First-principles data

According to PBEsol, LiSePS [#6] has a density of 3.348 g/cm³, a mean distance to the nearest neighbour of 2.286 Å, a lattice constant a of 3.748 Å, a lattice constant b of 3.593 Å, a lattice constant c of 5.498 Å and a β of the conventional cell of 93.94 °.
According to MACE-MPA-0 (machine-learned potential), LaSc3P4 [Cmmm] has an elastic Debye temperature of 462.1 K.
When PbTe (Fm-3m) is measured, the band gap is 0.3 eV (rock-salt). At the HSE06 level, rock-salt lead monotelluride shows a calculated band gap of 1.18 eV.
When NbCo2Ga (Fm-3m) is measured, the saturation moment per atom is 0.347 μB (L2_1). According to r2SCAN+SOC, L21 NbCo2Ga has a net magnetic moment of 0.50 μB per atom.